Ba4Pt2ZnCuSb4 (Imm2)
functional: PBEsol
remark: doubtful: the cell and its end members may not have kept one structure
energy of mixing from Ba2PtCuSb2 and Ba2PtZnSb2 in the P-6m2 structure: -25.51 meV/atom